DFT results

r2SCAN meta-GGA gives the (101) surface plane of Sc-Mg-Ag compound Sc₂Mg₂Ag (space group #139) (terminated by a half-occupied layer of Ag, with Mg beneath) a surface energy γ of 1.20 J/m2.

HSE06 hybrid DFT gives the (001) surface of CsCu5Se3 (space group Pmma) (ending in Cs over 2 Se, from the bulk band edges) an ionization potential of 2.58 eV.